First-principles data

compound & symmetry & system & method & remark & result & experimental value \\
\hline
CdO & F-43m & - & HSE06 hybrid DFT & - & calculated largest E_g near the Fermi energy 1.001 eV; calculated occupied-unoccupied gap 1.001 eV & CdO (Fm-3m): optical gap = 2.5 eV (direct) \\
Ta3W3N4 & P4mm & O substituting for N (site 4 of 4), 25% O & r2SCAN meta-GGA & - & lattice parameter a 3.038 Å; c-axis lattice parameter 12.74 Å; mean dopant-site bond length (CN = 6) 2.241 Å; relative variation of the volume per atom 0.571 % & - \\
Sr2Pd2In & C2/c & Pb substituting for In, 12.5% Pb & DFT (PBEsol) & - & electronic density of states near the Fermi level (within about 0.4 eV) 0.469 states/eV per atom & - \\
ordered Ba₀.₅Sr₀.₅Ga₄ & C2/m, #12 & - & r2SCAN meta-GGA & doubtful: it includes the strain energy of another functional's geometry & formation energy per atom -0.48 eV/atom & - \\
(010)-oriented ordered PdGe₀.₅Si₀.₅ surface & Pmc2₁, #26 & 18.8-Å-thick slab & r2SCAN meta-GGA & - & electronic density of states near the Fermi level (within about 0.2 eV) 0.381 states/eV per atom & - \\
Sn₃TiS₇Se & - & neutral Se antisite on the S site (Se_S) (site 3 of 5) in a sheet, 36-site supercell & HSE03 & - & IP 6.88 eV & - \\
In₂Sc₅N₇ & C2/m, #12 & neutral In antisite on the N site (In_N) (site 2 of 4), 28-atom supercell, referenced to the pure elements & DFT (PBEsol) & - & formation energy E_f 9.82 eV & - \\
MoTaTiSi₆ & P2, #3 & - & DFT (PBEsol) & - & volume per atom 13.8 Å³/atom & - \\
ordered Sn₀.₂₅Si₀.₇₅C & P3m1, #156 & - & PET-OMat-S (machine-learned potential) & - & volume per atom 11.9 Å³/atom & - \\
(110)-oriented zinc-blende Si₀.₅Ge₀.₅ surface & - & 3.9 Å thick hydrogen-passivated film & HSE06@PBE & - & calculated direct gap E_g,dir 2.926 eV & - \\
PbCd5S5Te & Cm & - & PET-OMat-S+D3(BJ) (machine-learned potential) & - & volume per atom 27.5 Å³/atom & - \\
D019 Al₃Y & - & neutral Al self-interstitial (Alᵢ), 24-site supercell & r2SCAN meta-GGA & - & greatest distance moved by any host atom 0.874 Å & - \\